Computed values

## zinc-blende ZnSe, H at an interstitial site next to Li replacing Zn, charge 0, C3v symmetry, local vibrational mode: the 2nd highest of 3, 2-fold degenerate
r2SCAN meta-GGA results
remark: the cell may be too small
harmonic frequency shift on replacing the defect's hydrogen with deuterium: -4.8 cm⁻¹
harmonic H/D frequency ratio with the defect's H replaced by D: 1.010
isotope shift Δω of the harmonic mode frequency for the ⁶Li defect relative to the ⁷Li defect: 32.5 cm⁻¹

## 4H-silicon carbide (No. 186), Ti replacing Si next to P replacing Si, 4H polytype, charge 0, C1 symmetry, local vibrational mode: the only one, mostly of atoms other than the defect's P, in a phonon gap
r2SCAN meta-GGA results
remark: its lab check passed, but had no case like this
Δν$_{harm}$ (¹²C→¹³C, one C at 1.76 Å from defect P): -17.2 cm⁻¹

## cubic calcium fluoride, H at an interstitial site next to Y replacing Ca, charge 0, C4v symmetry, local vibrational mode: the highest of 3, mainly a stretch of Y-H
r2SCAN meta-GGA results
harmonic frequency shift on replacing the defect's hydrogen with deuterium: -300.8 cm⁻¹
harmonic H/D frequency ratio with the defect's H replaced by D: 1.389

## cubic diamond (carbon), N on a lattice site next to Al on a lattice site, charge -2, Cs symmetry, local vibrational mode: the only one
r2SCAN meta-GGA results
change in harmonic vibrational frequency on ¹⁵N labelling of the ¹⁴N atom of the defect: -25.3 cm⁻¹

## cubic boron arsenide, H at an interstitial site next to Si replacing As, charge 0, Cs symmetry, local vibrational mode: the 8th highest of 9, in a phonon gap
r2SCAN meta-GGA results
remark: its lab check passed, but had no case like this
Δω$_{harm}$ (²⁸Si→³⁰Si at defect Si): -5.8 cm⁻¹

## diamond cubic Si (Fd-3m), Al on Si's site next to interstitial Li, charge 0, C3v symmetry, local vibrational mode: the only one, shared by the defect's Al and Li
r2SCAN meta-GGA results
isotope shift Δω of the harmonic mode frequency for the ⁶Li defect relative to the ⁷Li defect: 9.7 cm⁻¹
²⁸Si→³⁰Si isotope shift of the harmonic frequency for one Si atom 2.37 Å from the defect's Al: -2.5 cm⁻¹

## zinc-blende GaAs (F-43m), Si on As's site next to interstitial Li, charge 0, C3v symmetry, local vibrational mode: the 2nd highest of 4, shared by the defect's Si and Li, 2-fold degenerate
r2SCAN meta-GGA results
isotope shift Δω of the harmonic mode frequency for the ⁶Li defect relative to the ⁷Li defect: 24.2 cm⁻¹
Δω$_{harm}$ (²⁸Si→³⁰Si at defect Si): -1.5 cm⁻¹

## zinc-blende InP (F-43m), Be on In's site next to N on P's site, charge +2, Cs symmetry, local vibrational mode: the 4th highest of 9 found about its light atoms
r2SCAN meta-GGA results
change in harmonic vibrational frequency on ¹⁵N labelling of the ¹⁴N atom of the defect: -0.2 cm⁻¹

## wurtzite zinc oxide, S replacing O next to Na replacing Zn, charge +3, C1 but nearly Cs symmetry, local vibrational mode: the 6th highest of 6 found about its light atoms, mostly of atoms other than the defect's S, in a phonon gap
r2SCAN meta-GGA results
remark: its lab check passed, but had no case like this; further local modes may be missing
isotopic shift of the harmonic frequency on replacing the defect's ³²S with ³⁴S: -0.9 cm⁻¹

## wurtzite gallium nitride (No. 186), Be at an interstitial site next to B replacing Ga, charge 0, C1 but nearly Cs symmetry, local vibrational mode: the 4th highest of 13
r2SCAN meta-GGA results
¹¹B→¹⁰B isotope shift of the harmonic frequency for the defect's B atom: 2.5 cm⁻¹

## bixbyite indium oxide (No. 206), Zn replacing In next to N replacing O, charge +4, C1 symmetry, local vibrational mode: the highest of 4 found about its light atoms
r2SCAN meta-GGA results
remark: its lab check passed, but had no case like this; the defect has a further local mode, which wasn't calculated
change in harmonic vibrational frequency on ¹⁵N labelling of the ¹⁴N atom of the defect: -23.8 cm⁻¹
¹⁶O → ¹⁸O isotope shift of the harmonic frequency for an O atom 1.25 Å from the defect N atom: -23.1 cm⁻¹

## CuAu-I ordered InGaAs2 (P-4m2), Si on In's site next to a vacancy of In, In and Ga in alternate (001) planes (the real alloy is mostly random), charge -1, Cs symmetry, local vibrational mode: the 2nd highest of 3
r2SCAN meta-GGA results
remark: a nearby empty level may soften the modes too much
Δω$_{harm}$ (²⁸Si→³⁰Si at defect Si): -9.5 cm⁻¹

## HfSiO4 (I41/amd), B on Si's site next to La on Hf's site, charge 0, Cs symmetry, local vibrational mode: the 2nd highest of 3
r2SCAN meta-GGA results
remark: its lab check passed, but had no case like this; may lie within the host's longitudinal optical band
¹¹B→¹⁰B isotope shift of the harmonic frequency for the defect's B atom: 27.5 cm⁻¹

## cubic scandium oxide, Zr replacing Sc next to N replacing O, charge -2, C1 symmetry, local vibrational mode: the only one
r2SCAN meta-GGA results
remark: its lab check passed, but had no case like this; may lie within the host's longitudinal optical band
change in harmonic vibrational frequency on ¹⁵N labelling of the ¹⁴N atom of the defect: -5.2 cm⁻¹
change in harmonic vibrational frequency on ¹⁸O labelling of a neighbouring ¹⁶O atom: -3.0 cm⁻¹

## α-alumina, Y replacing Al next to C replacing Al, charge +2, C1 symmetry, local vibrational mode: the highest of 3
r2SCAN meta-GGA results
remark: its lab check passed, but had no case like this
¹²C→¹³C isotope shift of the harmonic frequency for the defect's C atom: -41.9 cm⁻¹